Calculated properties

We ran HSE on Ta2Pt2GeSi (space group Pmc2_1) (on the lattice of Ta2Ni2GeSi) and found that its calculated bandgap is 0.0 eV.